Calculated properties

At the rev-vdW-DF2 level, the dissociation step *Co(CH2CHCH2)(CO)2 → *Co(CH2CHCH2)(CO) + *CO on the (110) facet of CoSi2 terminated by both Co and Si (remark: the saddle is mainly another motion than the bond's breaking) shows a Co-C distance in the transition state (breaking bond) of 1.98 Å, a magnitude of the transition state's imaginary frequency (rigid slab) of 26 cm-1, a net Bader charge on the adsorbate in the transition state of -0.94 e and a zero-point correction to the forward barrier of -0.04 eV.